| formula | space group | case | method | result |
|---|---|---|---|---|
| BaReOs3Si4 | Cm | - | r²SCAN | bulk modulus 189 GPa |
| Na1 Te4 V2 | No. 12 | - | GGA-PBEsol | volume 24.7 Å³/atom |
| Mo1 O8 Re3 | No. 3 | - | PBEsol with the coupling to phonons | Sommerfeld coefficient γ 10.31 mJ/(mol K²) |
| In2 S3 | No. 160 | temperature: 300, bands: hse06, carriers: electrons, doping: 19 | phonons at Γ and the response to a field (r²SCAN) | static permittivity, as AMSET was given it 10.7; polar phonon's effective energy 35 meV |
| K1 Na1 O12 V2 W2 | No. 7 | - | r²SCAN | volume 14.8 Å³/atom |
| Be2 Pt2 Y1 | No. 139 | - | LDA | shear modulus 83 GPa; Young's modulus 209 GPa |
| Pb2 Po1 Te1 | No. 227 | - | r²SCAN+rVV10 | shear modulus 26 GPa; Young's modulus 66 GPa |
| Pd1 Pt2 S3 | No. 131 | - | r²SCAN | density 8.76 g/cm³; energy above competing phases 2 meV/atom; cohesive energy 4.57 eV/atom |